{"compound": "YPd4ZnAl2", "space_group": "No. 166", "method": "r²SCAN", "interband ε2 at 3 eV": 5.7, "interband ε2 at 5 eV": 6.5}
{"compound": "BaCa2F7", "space_group": "No. 12", "method": "r²SCAN", "computed band-gap energy [eV]": 0.4}
{"compound": "TiMnRuSi", "space_group": "No. 216", "method": "r²SCAN", "number of 3d electrons per titanium atom in filled states": 2.9, "centroid of the occupied Ti 3d PDOS (EF = 0) [eV]": -2.59, "number of 3d electrons per manganese atom in filled states": 6.0, "centroid of the occupied Mn 3d PDOS (EF = 0) [eV]": -1.93, "number of 4d electrons per ruthenium atom in filled states": 7.5, "centroid of the occupied Ru 4d PDOS (EF = 0) [eV]": -3.23}
{"compound": "Be2(BO3)(OH)·H2O", "space_group": "Cc", "method": "r²SCAN+rVV10", "average Be Bader charge [e]": 1.76, "average H Bader charge [e]": 0.64, "average B Bader charge [e]": 2.43, "average O Bader charge [e]": -1.57}
{"compound": "V3Co4Ga", "space_group": "No. 123", "method": "r²SCAN", "V/N [Å3/atom]": 12}
{"compound": "Sr6Pd5O15", "space_group": "No. 5", "method": "r²SCAN", "Pugh's ratio B/G": 2.69, "longitudinal sound velocity [km/s]": 4.96, "transverse elastic wave velocity vt [km/s]": 2.48, "Debye-averaged speed of sound [km/s]": 2.78, "Debye temperature θD [K]": 345, "theoretical minimum κL [W/m·K]": 0.96}
{"compound": "Na2PuTiSe4", "space_group": "No. 10", "method": "r²SCAN", "magnitude of the Pu spin magnetic moment with spin-orbit coupling [Bohr magnetons]": 4.43, "magnitude of the Ti spin magnetic moment with spin-orbit coupling [Bohr magnetons]": 1.08, "net spin magnetisation including spin-orbit coupling [μB per formula unit]": 5.84}
{"compound": "BaSr2PbO5", "space_group": "No. 71", "method": "r²SCAN", "computed smallest same-k valence-to-conduction gap with SOC [eV]": 2.31}
{"compound": "Bi2NiO6", "space_group": "No. 58", "method": "r²SCAN+U shifted to the HSE06 gap", "refractive index along the a axis at 589 nm": 2.63, "refractive index nb at 589 nm": 2.89, "RI at 589 nm (along c)": 2.73}
{"compound": "YCu2Sn2", "space_group": "No. 129", "method": "r²SCAN", "σ_abs/V for a small spherical nanoparticle in water at λ = 400–700 nm [μm²/μm³]": 14, "σ_abs/V for a small spherical nanoparticle in water at λ = 700–1350 nm [μm²/μm³]": 6.4}
{"compound": "LiPa2Pt3", "space_group": "No. 12", "method": "r²SCAN", "mean atoms-in-molecules (AIM) basin volume for Li [Å^3]": 3.1, "mean atoms-in-molecules (AIM) basin volume for Pa [Å^3]": 19.7, "mean atoms-in-molecules (AIM) basin volume for Pt [Å^3]": 24.7}
{"compound": "BaNi2(PO4)2", "space_group": "R-3", "method": "r²SCAN+U", "magnetization M [μB per atom]": 0.0}